First-principles data

Calculations on Si3Ge (space group P-4m2) in which Al replaces 1.56% of the Ge atoms (1.9×10²⁰ cm⁻³) (chemically ordered alloy, periodic neutral impurities, r2SCAN lattice of the undoped host, spin-orbit coupling neglected) with r2SCAN (remark: the same calculation in HSE06 missed its lab check) yield a theoretical change in the band gap (undoped host with as many holes in jellium) of 0.004 eV, an optical effective mass (undoped host with as many holes in jellium) of 0.315 m_e and a unscreened plasma energy (undoped host with as many holes in jellium) of 0.908 eV.
Calculations on the reaction Ge2H6(g) + H* → GeH3* + GeH4(g) (exchange with a surface group; the molecule's Ge atom gives one of its own H atoms to the leaving group, and takes the surface's) at a surface Si atom on H-covered Si0.5Ge0.5(001) 2×1 surface, epitaxially strained by −2.0% to match Si (2.36 nm² slab cell) with ωB97M-V//r2SCAN+rVV10 with a CCSD(T) cluster correction (remark: not checked against measurements; one random arrangement of the alloy) yield an adsorption energy before reaction (negative if bound) of -0.48 eV, a reaction energy (from the separated reactants to the separated products) of -0.18 eV, a reaction energy (from the separated reactants to the adsorbed products, before desorption) of -0.39 eV and a desorption energy of the gaseous product of 0.21 eV.
Calculations on the electron-attachment-induced cleavage of vapor-phase SiHFCl into neutral SiHCl and the atomic fluorine anion with B2GP-PLYP-D3(BJ)//ωB97X-D3(BJ) (remark: not checked against measurements) yield a thermochemical threshold energy at 0 K of 1.80 eV.
Calculations on gaseous ScBr⁻ (doublet, anion of: scandium monobromide) with ωB97X-D3(BJ) yield a Sc-Br distance of 2.587 Å.